Simulation summary

At the r2SCAN level, In4NP3 in Amm2 shows a volume of 23.0 Å³/atom. At the r²SCAN+D3(BJ) level, rhombohedral ZrOHI in R-3m (at the lattice parameters of ThOHI) shows a ⟨dNN⟩ of 2.307 Å and an avg. NN distance at the Zr site (7 neighbors) of 2.308 Å. According to r2SCAN, monoclinic ZnTa2O6 in C2 (remark: doubtful) has a CBM effective mass of 1.44 m0. According to r2SCAN, monoclinic CaMo2O5 in P21/m (-1.5% (100) biaxial strain) has a volume of 12.8 Å³/atom. At the WC level, rhombohedral KHF2 in R-3m shows a formation energy of -2.31 eV per atom. As measured, KHF2 (tetragonal, I4/mcm) has a formation enthalpy of -920.1 kJ/mol (298 K). According to r2SCAN, orthorhombic Ga2B3P5 in Imm2 has a min. optical phonon freq. at Γ (imag. as negative) of 97.79 1/cm, a lattice thermal conductivity at 300 K, averaged over x, y and z of 51.35 W/mK and a Tr(κL)/3 at 300 K with zero isotopic mass variance of 54.66 W/mK. At the r2SCAN level, LaAuSe2 in C2/m (-3% biaxial strain in the (001) plane, other dimensions held) shows a low-frequency dielectric constant of 14.1. At the AM05 level, tetragonal WRu2Ni in P4/mmm shows a density of states within about 0.2 eV of the Fermi energy of 0.595 states/eV per atom and a ⟨vF⟩ of 4.575 10⁵ m/s.